DFT results

Formula  System  Functional  Remark  Result
H-terminated Si(110) except at the reaction site  reaction SiH3CH3(g) → SiH2CH3* + H* (dissociative adsorption) at two bonded surface atoms (bare Si and bare Si), 1.25 nm² surface cell  transition-state theory on HSE06-D3(BJ)//r²SCAN+rVV10 with a CCSD(T) cluster correction  r2SCAN+rVV10 missed its lab check on barriers  log10 of the rate coefficient in s⁻¹ for crossing the barrier out of the adsorbed state at 800 °C 10.0; log10 of the rate coefficient in s⁻¹ for crossing the barrier out of the adsorbed state at 1000 °C 10.4
hydroxylated (101) surface of α-cristobalite SiO2, 4.9 OH nm⁻², all single silanols  reaction O-H* + Si(nPr)Cl3 → O-Si(nPr)Cl2* + HCl (first ligand exchange), 1.63 nm² surface cell  transition-state theory on ωB97M-V//r²SCAN+rVV10 with a CCSD(T) cluster correction  r2SCAN+rVV10 missed its lab check on barriers; a higher saddle may lie on the way  log10 of the rate coefficient in s⁻¹ for crossing the barrier out of the adsorbed state at 300 °C 3.2; log10 of the rate coefficient in s⁻¹ for crossing the barrier out of the adsorbed state at 400 °C 4.4
otherwise H-covered Si(001)-2×1, with its top layer of Ge  reaction SiH2* → Si* + H2(g) (elimination from an adsorbed fragment; the group's H leaves with one of its own H atoms) bridging the two atoms of one dimer (Ge and Ge), 2.36 nm² cell  transition-state theory on r²SCAN+rVV10  not checked against measurements; a higher saddle may lie on the way  log10[k(400 °C)/s⁻¹] -0.2; log10[k(600 °C)/s⁻¹] 2.8; log10[k(800 °C)/s⁻¹] 4.7; log10[k(1000 °C)/s⁻¹] 6.0
Ge(111) surface with each topmost Ge atom bonded to one H atom  etch step (*Ge)3GeH + HF(g) + HF(g) → (*Ge)3GeF + HF(g) + H2(g) (HF replacing H, with a second HF as the proton's relay), 1.25 nm² surface cell  transition-state theory on HSE06-D3(BJ)//r²SCAN+rVV10 with a CCSD(T) cluster correction  r2SCAN+rVV10 missed its lab check on barriers  common logarithm of the rate coefficient in s⁻¹ for crossing the barrier from the adsorbed state at 25 °C -15.4; common logarithm of the rate coefficient in s⁻¹ for crossing the barrier from the adsorbed state at 250 °C -3.8; common logarithm of the rate coefficient in s⁻¹ for crossing the barrier from the adsorbed state at 600 °C 2.3